Computed values

- Zr$_{3}$CoIr (C2/m): r²SCAN d$_{NN}$(Co–Co) 2.19 Å, Zr–Co nearest-neighbor distance 2.46 Å, Zr–Ir nearest-neighbor distance 2.67 Å
- Sc4Rh5Ga (P4/mmm): r²SCAN ħω_p 2.61 eV, RMS Fermi velocity 4.20 ×10⁵ m/s, interconnect figure of merit ρλ 33.9 ×10⁻¹⁶ Ω m², lowest Drude plasma frequency 2.21 eV, highest plasma frequency ω$_{p}$ in any direction 2.79 eV, ρ × λ (best axis) 30.1 ×10⁻¹⁶ Ω m²
- WRh$_{2}$Pt$_{6}$ (P4$_{2}$/mnm): r²SCAN (remark: metallic, and in good metals electrons carry most of the heat) ratio of bulk to shear moduli (K/G) 2.52, speed of longitudinal sound waves 4.73 km s⁻¹, sound velocity v$_{T}$ (shear mode) 2.41 km s⁻¹, average sound velocity 2.70 km s⁻¹, θ$_{Debye}$ 326 K, theoretical minimum κ$_{L}$ 0.88 W/(m·K)
- Gd2O2(CN2) (P63/mmc): r²SCAN effective mass of conduction electrons within the a–b plane 4.5 m_0, electron mass parallel to the c-axis 18 m_0
- Sr$_{2}$CdO$_{2}$Cl$_{2}$ (C2/m): r²SCAN electron density-of-states effective mass 0.45 m_0, effective conduction band density of states (300 K) 7.7e+18 cm^-3, energy separation between the two lowest conduction bands 2.07 eV, hole mass 4.3 m_0, hole DOS mass m$_{dh}$ 8.0 m_0, 300 K effective density of valence-band states N$_{V}$ 5.6e+20 cm^-3
- Mg$_{3}$Rh$_{3}$Zn$_{2}$B (P$\bar{6}$2m): r²SCAN (remark: metallic, and in good metals electrons carry most of the heat) ratio of bulk to shear moduli (K/G) 1.96, speed of longitudinal sound waves 5.60 km s⁻¹, sound velocity v$_{T}$ (shear mode) 3.08 km s⁻¹, average sound velocity 3.44 km s⁻¹, θ$_{Debye}$ 428 K, theoretical minimum κ$_{L}$ 1.1 W/(m·K)
- Co3Zn2Ge (C2/m): r²SCAN incompressibility 155 GPa
- LaIrPd (Imma): r²SCAN perceptual lightness L* 79, colour parameter a* 1, yellowness (b*) 4, CIELAB chroma C* 4
- SrY$_{2}$TiN$_{4}$ (Cmcm): r2SCAN shifted to the HSE06 gap computed absorption onset relative to the band gap 0.47 eV, threshold energy for direct absorption of 10 per micrometer 3.16 eV, optical absorption coefficient for vertical transitions at a wavelength of 589 nm 0.00 per μm, ideal PCE at 0.5 μm absorber thickness (direct transitions only) 6.0 %
- K$_{8}$CaSe$_{6}$ (I$\bar{4}$2m): r2SCAN+rVV10 perceptual lightness L* 40, colour parameter a* 24, yellowness (b*) 4, CIELAB chroma C* 24
- ordered KBr$_{0.25}$Cl$_{0.75}$ (Cmmm): r2SCAN+rVV10 hole effective mass along the c axis 1.4 m_0, hole effective mass along a 23 m_0, effective mass of holes in the b direction 34 m_0
- MnRh$_{5}$Se$_{8}$ (F$\bar{4}$3m): r²SCAN incompressibility 94 GPa
- Tl$_{2}$NpCl$_{6}$ (P2$_{1}$/c): r2SCAN+U principal EFG component V$_{zz}$ at the Tl site -2.18 ×10²¹ V/m², Tl-site field-gradient asymmetry parameter 0.58
- Rh2CrSn (P4/mmm): r²SCAN number of electrons in occupied 4d states per Rh atom 8.5, DOS-weighted average of E − E$_{F}$ over occupied Rh 4d states -2.75 eV, number of electrons in occupied 3d states per Cr atom 4.8, DOS-weighted average of E − E$_{F}$ over occupied Cr 3d states -1.98 eV, number of electrons in occupied 5s states per Sn atom 1.3, DOS-weighted average of E − E$_{F}$ over occupied Sn 5s states -8.69 eV
- Ni2Al2Se5 (P-3m1): r2SCAN+rVV10 volume 20.9 Å³/atom
- vacancy-ordered double perovskite Cs$_{2}$TeBr$_{6}$: r2SCAN+rVV10 average partial charge on cesium by Bader partitioning 0.86 e, average partial charge on tellurium by Bader partitioning 1.42 e, average partial charge on bromine by Bader partitioning -0.52 e
- K$_{3}$Y$_{2}$InS$_{6}$ (C2/m): r2SCAN+rVV10 energy spacing of the two uppermost valence bands 0.00 eV
- C$_{15}$H$_{12}$ClN$_{3}$O$_{5}$ (P2$_{1}$): HSE computed bandgap 2.38 eV
- BaTmCo4O7 (P1): HSE (remark: 4f moments left out) maximum magnitude of the atomic-sphere moment μ(Co) 2.85 μB, maximum magnitude of the atomic-sphere moment μ(O) 0.22 μB
- Cr2PdAu8 (Immm): r²SCAN magnetization M 0.00 Bohr magnetons per atom
- Rb$_{2}$Pd$_{3}$Se$_{4}$ (Fddd): r2SCAN+rVV10 volume 26.2 Å³/atom
- CaLa$_{2}$SnO (P4/mmm): r2SCAN+rVV10 Ca–O nearest-neighbor distance 2.39 Å, La–O nearest-neighbor distance 2.54 Å, La–Sn nearest-neighbor distance 3.49 Å
- LaTa4Ge2 (Cmmm): r²SCAN unscreened free-carrier plasma energy ħω_p 3.90 eV, smallest principal Drude plasma energy ħω_p 2.80 eV, lowest bulk plasmon energy 16.25 eV, solar energy absorption of an opaque layer 45 %, luminous transmittance T$_{lum}$ for a 10 nm thin film 25 %, energy width ΔE of the hyperbolic window 0.00 eV
- Na$_{4}$NiTeO$_{6}$ (P$\bar{1}$): r2SCAN+U number of electrons in occupied 3d states per Ni atom 8.2, Ni 3d-band center vs. VBM (occupied states) -2.47 eV, number of electrons in occupied 5s states per Te atom 0.7, Te 5s-band center vs. VBM (occupied states) -9.19 eV, number of electrons in occupied 5p states per Te atom 1.3, Te 5p-band center vs. VBM (occupied states) -5.20 eV
- Ag2Au5Sb (Cmmm): r²SCAN DOS(E$_{F}$) (with SOC) 0.30 per eV per atom
- BiTeAt (P3m1): r2SCAN + SOC r2SCAN band gap with spin-orbit coupling 0.08 eV
- Y$_{2}$Ni$_{2}$B$_{2}$CN (P4mm): r²SCAN shear modulus of elasticity 101 GPa, modulus of elasticity 255 GPa, transverse contraction ratio 0.26, D$_{calc}$ 6.09 g/cm^3, incompressibility K 178 GPa, universal elastic anisotropy index 0.15
- Mg$_{2}$RhGe (P6$_{3}$/mmc): r²SCAN density of states at the Fermi level 0.23 per eV per atom
- Ra2UO2(PO4)2 (C2/m): r²SCAN electron density-of-states effective mass 42 m_0, effective conduction band density of states (300 K) 6.8e+21 cm^-3, energy separation between the two lowest conduction bands 0.19 eV, hole mass 8.2 m_0, hole DOS mass m$_{dh}$ 11 m_0, 300 K effective density of valence-band states N$_{V}$ 9.3e+20 cm^-3
- LaZrAs2 (R-3m): r²SCAN Zr–As nearest-neighbor distance 2.78 Å, La–As nearest-neighbor distance 3.02 Å
- Zr$_{3}$Ni$_{2}$RhAl$_{3}$ (P$\bar{6}$2m): r²SCAN Zr 4d partial density of states at the Fermi level per eV per Zr atom 0.80, Ni 3d partial density of states at the Fermi level per eV per Ni atom 0.41, Rh 4d partial density of states at the Fermi level per eV per Rh atom 0.31, Al 3p partial density of states at the Fermi level per eV per Al atom 0.35
- C4H8BNaO4 (C2/c): r2SCAN+rVV10 shifted to the HSE06 gap index of refraction along b at a wavelength of 589 nm 1.52, n (E ∥ c, λ = 589 nm) 1.52, refractive index n at 589 nm for polarisation normal to (100) 1.58